formula	space group	system	theory	remark	result
CuGaSn2O6	R3	neutral Ga vacancy, 40-atom cell	r²SCAN	-	mean outward shift of the defect site's first shell of neighbours 0.177 Å; largest shift of a host atom 0.383 Å
monoclinic AuK₂AsS₄	No. 11	neutral V_{K} center (6-fold site), 32-atom simulation cell	r²SCAN	-	mean outward shift of the defect site's first shell of neighbours 0.081 Å; largest shift of a host atom 0.187 Å
rhombohedral CoAuO₂	No. 166	neutral V_{Co} center, 28-atom simulation cell	r²SCAN	-	mean outward shift of the defect site's first shell of neighbours 0.144 Å; largest shift of a host atom 0.151 Å
hexagonal Co₃CeB₂	No. 191	neutral V_{Ce} center, 36-atom simulation cell	GGA-PBEsol	-	mean outward shift of the defect site's first shell of neighbours -0.006 Å; largest shift of a host atom 0.501 Å
rhombohedral Al₄CoIr₂	No. 166	neutral Ir_{Al} center (13-fold site), 28-atom simulation cell	r²SCAN	-	mean outward shift of the defect site's first shell of neighbours 0.011 Å; largest shift of a host atom 0.100 Å
tetragonal Al₂ZnLaSi	No. 107	neutral V_{La} center, 25-atom simulation cell	r²SCAN	-	mean outward shift of the defect site's first shell of neighbours -0.019 Å; largest shift of a host atom 0.038 Å
YSc2InN4	Cmmm	neutral In-on-Sc antisite, 32-atom cell	r²SCAN	-	mean outward shift of the defect site's first shell of neighbours 0.057 Å; largest shift of a host atom 0.062 Å
rhombohedral InAu₄Sc₂Mg	No. 166	neutral V_{In} center, 32-atom simulation cell	r²SCAN	-	mean outward shift of the defect site's first shell of neighbours -0.060 Å; largest shift of a host atom 0.104 Å
triclinic copper antimony disulfide	No. 2	neutral V_{S} center (3-fold site), 32-atom simulation cell	r²SCAN	-	mean outward shift of the defect site's first shell of neighbours 0.121 Å; largest shift of a host atom 0.979 Å
trigonal Ga₂CdSiO₆	No. 164	neutral Cd_{Ga} center, 40-atom simulation cell	r²SCAN	-	mean outward shift of the defect site's first shell of neighbours 0.226 Å; largest shift of a host atom 0.429 Å
C14 WBe₂	-	neutral Be_{W} center, 36-atom simulation cell	r²SCAN	-	mean outward shift of the defect site's first shell of neighbours 0.012 Å; largest shift of a host atom 0.044 Å
GaAl4Sb5	I-4	neutral Ga-on-Al antisite, 30-atom cell	GGA-PBEsol	-	mean outward shift of the defect site's first shell of neighbours -0.015 Å; largest shift of a host atom 0.015 Å
monoclinic Ru₃TiO₈	No. 10	neutral V_{O} center (site 2 of 4), 48-atom simulation cell	r²SCAN	-	mean outward shift of the defect site's first shell of neighbours 0.255 Å; largest shift of a host atom 0.313 Å
trigonal Pt₃TiSi₆	No. 156	neutral V_{Si} center (site 5 of 6), 30-atom simulation cell	r²SCAN	-	mean outward shift of the defect site's first shell of neighbours 0.022 Å; largest shift of a host atom 0.051 Å
CrPd3	Fmmm	neutral Pd vacancy (site 1 of 3), 32-atom cell	r²SCAN	-	mean outward shift of the defect site's first shell of neighbours -0.048 Å; largest shift of a host atom 0.062 Å
hexagonal SnGaZr₄C₂	No. 187	neutral Sn_{Ga} center, 32-atom simulation cell	r²SCAN	doubtful: the result may have an error that comes from the set-up or the analysis	mean outward shift of the defect site's first shell of neighbours 0.021 Å
ZrHf₃S₂Se₆	-	neutral V_{Hf} center (site 1 of 3) in a sheet, 36-atom simulation cell	r²SCAN	doubtful: the cell, or its vacuum, may be too small for this result	mean outward shift of the defect site's first shell of neighbours 0.246 Å; largest shift of a host atom 0.969 Å
orthorhombic Rb₄Au₂SbBi	No. 38	neutral V_{Sb} center, 32-atom simulation cell	r²SCAN	-	mean outward shift of the defect site's first shell of neighbours -0.297 Å; largest shift of a host atom 0.383 Å
monoclinic Al₂Ga₂PAs₃	No. 8	neutral V_{As} center (site 4 of 4), 32-atom simulation cell	r²SCAN	-	mean outward shift of the defect site's first shell of neighbours -0.182 Å; largest shift of a host atom 0.644 Å
triclinic AuSiAs	No. 1	neutral V_{As} center, 36-atom simulation cell	r²SCAN	doubtful: the result may have an error that comes from the set-up or the analysis	mean outward shift of the defect site's first shell of neighbours -0.526 Å; largest shift of a host atom 1.767 Å
NiZnGa	Pmmm	neutral Ni vacancy, 36-atom cell	r²SCAN	-	mean outward shift of the defect site's first shell of neighbours -0.042 Å; largest shift of a host atom 0.070 Å
monoclinic InSc₄YN₆	No. 6	neutral V_{N} center (next to 1 In and 5 Sc), 24-atom simulation cell	r²SCAN	-	mean outward shift of the defect site's first shell of neighbours 0.051 Å; largest shift of a host atom 0.250 Å
ScMnAl	Imma	neutral Sc-on-Mn antisite, 36-atom cell	r²SCAN	-	mean outward shift of the defect site's first shell of neighbours 0.083 Å; largest shift of a host atom 0.126 Å
InClBr2	C2	neutral Br-on-Cl antisite, 32-atom cell	r2SCAN+D3(BJ)	-	mean outward shift of the defect site's first shell of neighbours 0.020 Å; largest shift of a host atom 0.058 Å
orthorhombic TiWTa₂C₄	No. 65	neutral Ta_{W} center, 32-atom simulation cell	r²SCAN	-	mean outward shift of the defect site's first shell of neighbours 0.002 Å; largest shift of a host atom 0.032 Å
Mg3HfZr12	P4/mmm	neutral Zr vacancy (site 4 of 5), 32-atom cell	r²SCAN	-	mean outward shift of the defect site's first shell of neighbours -0.007 Å; largest shift of a host atom 0.098 Å
monoclinic Sn₂Au₃Yb₂	No. 12	neutral V_{Yb} center (next to 7 Au, 6 Sn and 1 Yb), 42-atom simulation cell	r²SCAN	-	mean outward shift of the defect site's first shell of neighbours -0.075 Å; largest shift of a host atom 0.880 Å
tetragonal potassium magnesium chloride	No. 127	neutral V_{K} center, 40-atom simulation cell	r²SCAN	-	mean outward shift of the defect site's first shell of neighbours 0.046 Å; largest shift of a host atom 0.106 Å
rhombohedral Al₂Ga₂In₃P₇	No. 160	neutral V_{P} center (site 5 of 7), 42-atom simulation cell	r²SCAN	-	mean outward shift of the defect site's first shell of neighbours -0.126 Å; largest shift of a host atom 0.724 Å
tetragonal BiPt₉Hf₂	No. 123	neutral V_{Pt} center (site 3 of 4), 24-atom simulation cell	r²SCAN	-	mean outward shift of the defect site's first shell of neighbours -0.033 Å; largest shift of a host atom 0.132 Å
orthorhombic SnMnCuSe₄	No. 74	neutral Sn_{Mn} center, 28-atom simulation cell	GGA-PBEsol	-	mean outward shift of the defect site's first shell of neighbours 0.217 Å; largest shift of a host atom 0.307 Å
PdSnS4	C2/m	neutral S-on-Sn antisite, 36-atom cell	r2SCAN+D3(BJ)	-	mean outward shift of the defect site's first shell of neighbours -0.109 Å; largest shift of a host atom 0.117 Å